| Crystal | Symmetry | System | Functional | Remark | Result |
|---|---|---|---|---|---|
| Si(001)-(2×1) with SB steps having rebonded edges and H passivation away from the reaction site | - | reaction BH2* + H* → BH* + H2(g) (elimination from an adsorbed fragment; the group's H leaves with the other site's H) at two neighbouring rebonded atoms at a step's foot (Si-BH2 and Si-H), in-plane supercell area 4.73 nm² | r²SCAN+rVV10 | a state with two lone dangling bonds may have a lower, spin-polarized form; other bonds change too; the initial surface has a lower form; the path's product lies well above the lowest; the surface rearranged as it relaxed | ΔZPE of reaction (to separated products) -0.16 eV |
| freestanding nanosheet of polar Pmn2_1-phase HfO2 with (011) faces and 5 cation layers | - | indexed on a 3.4 × 5.1 × 3.8 Å cell, with 2 H2O taken up on each face per 43 Å² cell, faces named by its polarization as cut | PBEsol on r²SCAN+rVV10 geometries | not checked against measurements; the film left that phase as it relaxed, and what it became depends on the search | surface excess energy per unit area relative to the parent crystal and gaseous H2O at 0 K, averaged over both sides -0.148 J/m²; energy with respect to the bulk monoclinic (P21/c) phase and isolated H2O at 0 K 75.0 meV per cation |
| model native oxide of Cu: Cu2O(100), bridging OH coverage 5.6 per nm² | - | reaction Ru(EtCp)(dmpd) → C14H19Ru* + H* (by C-H scission; Ru(EtCp)(dmpd) = (2,4-dimethylpentadienyl)(ethylcyclopentadienyl)ruthenium), in-plane cell area 1.43 nm² | optB88-vdW//r²SCAN+rVV10 | r2SCAN+rVV10 missed its lab check on barriers; crowded by its periodic images | activation energy from the adsorbed state 1.60 eV |
| one silicon atom adsorbed on the bare (001) face of β-phase Mo2N | - | - | rev-vdW-DF2 | not checked against measurements | energy of adsorption from the free atom (negative for stable adsorption) -5.560 eV |
| 4H-SiC(0001), with one H on each top Si atom | - | reaction Si-H* + BuSH → Si-SBu* + H2 (BuSH = butanethiol), 0.98 nm² cell, gas at 10 Pa | transition-state theory on ωB97M-V//r²SCAN+rVV10 | r2SCAN+rVV10 missed its lab check on sticking probabilities; on the hexagonally stacked one of this polytype's two terraces | Arrhenius activation energy of the surface reaction starting from the adsorbed state at 250 °C 2.40 eV; log10 of the rate constant from the adsorbed state in s⁻¹ at 250 °C -11.4; log10 of the backward rate constant (s⁻¹) at 250 °C -15.3; base-10 logarithm of the reactive sticking coefficient, 250 °C -24.4 |
| c-BP | - | substitutional O on the P site | DD-RSH-CAM | this method missed its lab check on levels | zero-phonon line for electron capture in charge state +1 1.19 eV; dFC (electron capture, initial charge state +1) 0.15 eV; mean phonon energy Eph for capture of an electron by the +1 charge state 68 meV; Huang–Rhys factor S (lower bound, electron capture, q = +1) 2.2; classical electron capture barrier ΔEb (initial charge +1) 1.79 eV; emission peak energy for radiative electron capture in charge state +1 1.04 eV |
| dissociation of gaseous FeO(OH)2 into FeO(OH) and OH | - | - | ωB97M-V//ωB97X-D3(BJ) | not checked against measurements; the double hybrid and the other functionals disagree; a ground state's spin is unsure | bond cleavage energy at 0 K 2.79 eV |
| amorphous InGaZnO4 | - | Zn atom (neighbours O at 1.91, 1.98 and 2.01 Å; H at 1.74 Å; nearest metal Ga at 2.91 Å; 1.74 Å from the defect) at an O vacancy holding two H (charge +2; as one H on metal and a hydroxyl; the missing O was bonded to 2 In, 1 Ga and 1 Zn; nearest metals In at 2.0 Å, Zn at 2.1 Å, Ga at 2.3 Å, In at 2.8 Å and Zn at 3.2 Å) | r2SCAN | not checked against measurements; a learned potential made the glass; without the cell's charged background, about 0.2 eV higher per unit of positive charge; with the core hole its sign may differ | initial-state chemical shift of the Zn 1s binding energy from its mean in the defect-free film 0.89 eV; Zn 1s binding energy shift in the initial-state approximation, relative to the same atom without the defect 0.80 eV |
| Ta at the Σ11 (113)[1-10] symmetric tilt grain boundary in fcc Rh | - | substituting for Rh 1.3 Å from the boundary plane, one solute atom per 0.84 nm² | r2SCAN | this method missed its lab check | solute segregation energy, referenced to a substitutional site in bulk Rh (negative values favour segregation) -0.02 eV |
| decomposition of Ni(CO)4* to Ni(CO)3* + CO* on the (110) face of NiAl terminated by both aluminum and nickel and carrying 12.8 Al adatoms per square nanometer | - | slab cell with a surface area of 0.94 nm² | harmonic transition-state theory on rev-vdW-DF2 | this method missed its lab check on clean surfaces' barriers; the saddle has no imaginary mode on a rigid slab; the surface itself rearranges; may be too fast, as any rise to the separated fragments isn't counted | log10 of the reaction probability per gas-surface collision at 300 °C -4.6 |
| Y3GaC | Pm-3m | geometry optimized at the r²SCAN level | HSE06 + Boltzmann transport with a constant mean free path | the same calculation in r2SCAN missed its lab check; its Fermi surface is small, so slight doping could change this greatly | apparent carrier density 1/(e·abs(⟨RH⟩)) at 295 K 0.0293 ×10²² cm⁻³; Hall mobility per nm of mean free path at 295 K 7.80 cm2/V·s |
| one Cu atom on free-standing monolayer h-BN with a 21.8° tilt boundary of pentagons and heptagons, with N-N bonds | - | - | rev-vdW-DF2 on r²SCAN+rVV10 geometries | the same calculation in r2SCAN+rVV10 missed its lab check | binding strength at the deepest site, measured from the isolated atom (positive if bound) 0.52 eV; ΔETS for atom permeation, referenced to the gas-phase atom 1.45 eV; energy relative to an adatom on the pristine sheet at its deepest site -0.17 eV; energy at the through-sheet saddle point with respect to an adatom on the defect-free sheet 1.80 eV |
| the reaction Ru(C6H6)(chd)* + O* → Ru(cyclo[CCHCHCHCHCH])(chd)* + OH* on Ru(0001) precovered with 5.0 O per nm² | - | 1.59 nm² cell, chd: 1,3-cyclohexadiene | harmonic transition-state theory on optB88-vdW//rev-vdW-DF2 | the same calculation in rev-vdW-DF2 missed its lab check on clean surfaces' barriers; the barrier may be too high, as the path starts above the reactants' lowest state; a lower path, on which other bonds change too, may exist; may be too fast, as any rise to the separated fragments isn't counted | log10 k_fwd (s⁻¹ per site, unit coverages) at 200 °C -3.7; log10 k_fwd (s⁻¹ per site, unit coverages) at 300 °C -0.7; log10 k_fwd (s⁻¹ per site, unit coverages) at 400 °C 1.3 |
| the reaction Rh(C2H5)F* → Rh(C2H5)* + F* on Al/Rh-terminated RhAl(110) | - | - | rev-vdW-DF2 | this method puts whole depositions too far uphill | reaction energy at infinite separation of the adsorbed species -0.32 eV |
| unsupported 5-cation-layer (111) slab cleaved from ferroelectric o-Hf0.5Zr0.5O2 (Pca21) | - | polar axis c, Hf and Zr in alternate planes, with 1 × (3 O replaced by 2 N) on each face per 45 Å² cell | one-shot HSE06 on r²SCAN+rVV10 orbitals and geometries | not checked against measurements; the k-mesh can miss a band edge | electron affinity of the P+ face measured from the bulk EC 0.88 eV; electron affinity of the P− face measured from the bulk EC 2.17 eV |
| amorphous In-Ga-Zn oxide (In:Ga:Zn = 2:1:2) | - | O atom (bonded to 3 Zn; 3.16 Å from the defect) at an O vacancy (charge +2; the missing O was bonded to 2 In and 2 Zn; nearest metals In at 2.4 Å, Zn at 2.7 Å, In at 2.8 Å, Zn at 3.2 Å and In at 3.6 Å) | r2SCAN | such values missed their lab check; a learned potential made the glass; includes a lasting rearrangement of the glass | ¹⁷O quadrupolar coupling constant C_Q 5.09 MHz; EFG tensor asymmetry 0.60 |
| a-SiO2 with a surface OH coverage of 4.1 per nm² | - | reaction [C4H9O3P]H* + MoOCl4 → [C4H9O3P]MoOCl3* + HCl at a full inhibitor layer of butylphosphonic acid (bound by BuPO3H2 + OH* → PC4H10O3* + H2O; 3.4 per nm²), in-plane cell area 1.45 nm², pressure of the gas 10 Pa | transition-state theory on HSE06-D3(BJ)//r²SCAN+rVV10 | not checked against measurements; a chelated product may be lower; an unconfirmed saddle; one patch of a glass that a learned potential made; the slab has a lower form; with estimated vibrations | log₁₀ of the net reaction rate per surface site (s⁻¹) at 250 °C, side reactions ignored -2.1; log₁₀ of the net reaction rate per surface site (s⁻¹) at 400 °C, side reactions ignored -1.7; log₁₀ of the net reaction rate per surface site (s⁻¹) at 550 °C, side reactions ignored -1.4 |
| MoN | Pnma | Ni migration by the vacancy mechanism, on Mo's site, paired with a vacancy of Mo, axes b < c < a | PBEsol on r²SCAN geometries | not checked against measurements; the perfect host can distort, which makes this less sure; activation energies built on it missed their lab check | migration energy along [010] 2.56 eV; Em (3D), upper bound 3.04 eV; highest transition-state energy among the impurity hops, referenced to the ground-state impurity–vacancy complex 0.92 eV |
| As in place of one Si atom 0.3 Å below the Si-terminated C49-TiSi2(021) surface | - | axes a < c < b | rev-vdW-DF2 | the real surface would probably be partly covered by its own adatoms | vertical position of As above the clean surface's outermost atoms -0.19 angstrom; distance of As from the ideal lattice position 0.08 angstrom; distance between As and the closest Si atom 2.54 angstrom; distance between As and the closest Ti atom 2.72 angstrom; Bader effective charge of As -0.68 e; maximum relaxation distance of any host atom 0.06 angstrom |
| bare Mo(110) | - | ordered monolayer of the carboxylic acid C5H10O2 (R-COOH → RCOO* + ½ H2, R = butyl), 4.09 molecules per nm², 2 per cell | rev-vdW-DF2 | a carboxylate has bent over, and binds through its carbon too | total number of gauche linkages in the tails 0 per cell; average number of bonds to the surface 6 per molecule; average O–Mo bond length (molecule–surface) 2.18 angstrom; average C–Mo bond length (molecule–surface) 2.44 angstrom |
| the reaction TaH2(Cp)* → TaH(Cp)* + H* on Si-terminated TaSi2(10-12) | - | - | r²SCAN+rVV10//rev-vdW-DF2 | this method puts whole depositions too far uphill; the surface itself rearranges | reaction energy at infinite separation of the adsorbed species -0.25 eV |
| hydroxylated α-Al2O3(0001) surface with 15.3 bridging OH groups per nm² | - | band of the skeletal bend at Al bonded to six O (mixed with the Hf-O stretch of O bonded to two Al and Hf; Al-O stretch of O bonded to two Al and Hf; one mode per cell) at the reacting site before the step O-H* + O-HfCl3* → (O)2HfCl2* + HCl (earlier: HfCl4 binds at O-H and loses Cl as HCl), 1.4 nm² per periodic cell | PBEsol | not checked against measurements | infrared band strength per cell for out-of-plane polarisation 87 km/mol |
| ordered Ga0.125Al0.875N | Cm | substitutional C on the Al site, atomically ordered alloy, substitution at the 4b Wyckoff site, 4 neighbouring N atoms, average site–N distance 1.89 Å | DD-RSH-CAM | this method missed its lab check | trap level Et − Ev (1+/0) 4.25 eV; trap depth Ec − Et (1+/0) 1.74 eV; trap level Et − Ev (0/1-) 4.69 eV; trap depth Ec − Et (0/1-) 1.30 eV |
| gaseous Zr(OiPr)4 | - | name: tetraisopropoxozirconium | binary-encounter-Bethe (BEB) theory on Hartree-Fock orbitals with an ωB97M-V threshold | not checked against measurements; Hartree-Fock's electronic state may differ from DFT's | total electron impact ionisation cross-section at 70 eV 41.2 Å²; total electron impact ionisation cross-section at 100 eV 40.9 Å²; total electron impact ionisation cross-section at 200 eV 33.3 Å²; total electron impact ionisation cross-section at 500 eV 19.9 Å²; total electron impact ionisation cross-section at 1000 eV 12.1 Å² |